{"compound": "MoN2", "space_group": "R3m, no. 160", "method": "DFT-r2SCAN", "density [g/cm³]": 5.50, "energy above the convex hull of competing phases [meV per atom]": 795, "total density of states (TDOS) at E_F [per eV per atom]": 0.23}